First-principles data

SrRbCO<sub>3</sub>F (space group P-6m2) by RPA@r2SCAN => formation energy from the elements -2.61 eV/atom
NiZnK<sub>4</sub>Se<sub>4</sub> (space group C2/m) by r²SCAN => formation energy from the elements -0.99 eV/atom
Sc3Pd2Al3Si (space group P-62m) by HSE => formation energy from the elements -0.85 eV/atom
Zr<sub>3</sub>GeO<sub>8</sub> (space group C2/m) by GGA-PBEsol => formation energy from the elements -2.97 eV/atom
ZrHfCTe (space group P-6m2) by GGA-PBEsol => formation energy from the elements -0.98 eV/atom
CdAg<sub>2</sub>GeS<sub>2</sub>Te<sub>2</sub> (space group Fmm2) by DFT-LDA => formation energy from the elements -0.21 eV/atom
Cu<sub>7</sub>Ge (space group Fm-3m) by optB88-vdW => formation energy from the elements 0.02 eV/atom
TiVCN (space group P2/m) by r²SCAN => formation energy from the elements -1.21 eV/atom
PdPt5Cu2 (space group I4/mmm) by r²SCAN => formation energy from the elements -0.13 eV/atom
SnAl<sub>2</sub>Mn<sub>3</sub> (space group P-3m1) by r²SCAN => formation energy from the elements -0.06 eV/atom
half-Heusler InLiGe by r²SCAN => formation energy from the elements -0.34 eV/atom
SrMgZn2 (space group Amm2) by r²SCAN => formation energy from the elements -0.13 eV/atom
Ca2ZnAuN (space group P4/mmm) by GGA-PBEsol => formation energy from the elements -0.60 eV/atom
Sc<sub>2</sub>SeS (space group R3m) by optPBE-vdW => formation energy from the elements -1.86 eV/atom
Al<sub>6</sub>Pt<sub>3</sub>NbTa<sub>2</sub> (space group Cmmm) by r²SCAN => formation energy from the elements -0.66 eV/atom
Sn<sub>2</sub>TeSe<sub>2</sub>S<sub>4</sub> (space group C2) by HSE06+D3(BJ) => formation energy from the elements -0.35 eV/atom
InScLa<sub>2</sub>O (space group P4/mmm) by HSE => formation energy from the elements -1.48 eV/atom
AgZr3 (space group P-6m2) by GGA-PBEsol => formation energy from the elements 0.04 eV/atom
Rh<sub>3</sub>TiHf<sub>2</sub> (space group P4/mmm) by SCAN+rVV10 (remark: doubtful: it includes the strain energy of another functional's geometry) => formation energy from the elements -0.93 eV/atom
PbCdSn2Se4 (space group C2/m) by GGA-PBEsol => formation energy from the elements -0.47 eV/atom
Ru<sub>3</sub>Ti<sub>3</sub>C<sub>2</sub>N<sub>4</sub> (space group P3m1) by GGA-PBEsol => formation energy from the elements -0.57 eV/atom
GaCaSi (space group Imma) by rVV10 (remark: doubtful: it includes the strain energy of another functional's geometry) => formation energy from the elements -0.27 eV/atom
Na6TePo2 (space group Immm) by PET-MAD-S 1.6 (machine-learned potential) => formation energy from the elements -1.04 eV/atom
GaIn<sub>2</sub>AsP<sub>2</sub> (space group Imm2) by HSE (remark: doubtful: it includes the strain energy of another functional's geometry) => formation energy from the elements -0.38 eV/atom